[r²SCAN] Ti2AuSi2 in P4/mbm: ħω_p = 2.71 eV, Fermi velocity v_F (rms) = 2.88 ×10⁵ m/s, ρ·λ = 20.8 ×10⁻¹⁶ Ω m², plasma frequency along the direction where it is lowest = 2.47 eV, maximum plasma frequency = 3.12 eV, ρλ product along the best axis = 16.1 ×10⁻¹⁶ Ω m²
[r²SCAN] Nb4Mo3Rh in Pmmm: ħω_p = 4.95 eV, Fermi velocity v_F (rms) = 4.85 ×10⁵ m/s, ρ·λ = 11.0 ×10⁻¹⁶ Ω m², plasma frequency along the direction where it is lowest = 4.34 eV, maximum plasma frequency = 5.26 eV, ρλ product along the best axis = 9.94 ×10⁻¹⁶ Ω m²
[r²SCAN] Ti4MoBi in C2/m: ħω_p = 2.55 eV, Fermi velocity v_F (rms) = 2.84 ×10⁵ m/s, ρ·λ = 22.9 ×10⁻¹⁶ Ω m², plasma frequency along the direction where it is lowest = 1.79 eV, maximum plasma frequency = 3.24 eV, ρλ product along the best axis = 14.1 ×10⁻¹⁶ Ω m²
[r²SCAN] V3Rh2 in I4/mmm: ħω_p = 4.25 eV, Fermi velocity v_F (rms) = 2.89 ×10⁵ m/s, ρ·λ = 8.84 ×10⁻¹⁶ Ω m², plasma frequency along the direction where it is lowest = 3.23 eV, maximum plasma frequency = 4.68 eV, ρλ product along the best axis = 7.65 ×10⁻¹⁶ Ω m²
[r²SCAN] La2PdAg in Amm2: ħω_p = 3.99 eV, Fermi velocity v_F (rms) = 4.13 ×10⁵ m/s, ρ·λ = 13.5 ×10⁻¹⁶ Ω m², plasma frequency along the direction where it is lowest = 3.67 eV, maximum plasma frequency = 4.34 eV, ρλ product along the best axis = 11.2 ×10⁻¹⁶ Ω m²
[r²SCAN] Ba2AgGa3Al4 in P-4m2: ħω_p = 3.54 eV, Fermi velocity v_F (rms) = 5.68 ×10⁵ m/s, ρ·λ = 24.5 ×10⁻¹⁶ Ω m², plasma frequency along the direction where it is lowest = 2.25 eV, maximum plasma frequency = 4.03 eV, ρλ product along the best axis = 19.5 ×10⁻¹⁶ Ω m²
[r²SCAN] Y2Ni4GaSi3 in P-4m2: ħω_p = 4.61 eV, Fermi velocity v_F (rms) = 4.76 ×10⁵ m/s, ρ·λ = 11.5 ×10⁻¹⁶ Ω m², plasma frequency along the direction where it is lowest = 3.40 eV, maximum plasma frequency = 5.11 eV, ρλ product along the best axis = 9.33 ×10⁻¹⁶ Ω m²
[r²SCAN] Ir4Zn3Ga in I4/mmm: ħω_p = 7.43 eV, Fermi velocity v_F (rms) = 9.63 ×10⁵ m/s, ρ·λ = 8.80 ×10⁻¹⁶ Ω m², plasma frequency along the direction where it is lowest = 7.17 eV, maximum plasma frequency = 7.55 eV, ρλ product along the best axis = 8.45 ×10⁻¹⁶ Ω m²
[r2SCAN+rVV10] NdBi in Fm-3m: ħω_p = 2.31 eV, Fermi velocity v_F (rms) = 7.58 ×10⁵ m/s, ρ·λ = 71.3 ×10⁻¹⁶ Ω m²
[r²SCAN] Mg2Pd8Pt3 in P-1: ħω_p = 2.94 eV, Fermi velocity v_F (rms) = 1.98 ×10⁵ m/s, ρ·λ = 13.6 ×10⁻¹⁶ Ω m², plasma frequency along the direction where it is lowest = 2.48 eV, maximum plasma frequency = 3.25 eV, ρλ product along the best axis = 12.1 ×10⁻¹⁶ Ω m²
[r²SCAN] Li5Zr3S8 in R-3m: ħω_p = 2.35 eV, Fermi velocity v_F (rms) = 3.67 ×10⁵ m/s, ρ·λ = 34.3 ×10⁻¹⁶ Ω m², plasma frequency along the direction where it is lowest = 1.67 eV, maximum plasma frequency = 2.62 eV, ρλ product along the best axis = 28.6 ×10⁻¹⁶ Ω m²
[r²SCAN] Ba2Pd4GeSb3 in P-4m2: ħω_p = 4.10 eV, Fermi velocity v_F (rms) = 5.42 ×10⁵ m/s, ρ·λ = 16.6 ×10⁻¹⁶ Ω m², plasma frequency along the direction where it is lowest = 2.43 eV, maximum plasma frequency = 4.73 eV, ρλ product along the best axis = 12.8 ×10⁻¹⁶ Ω m²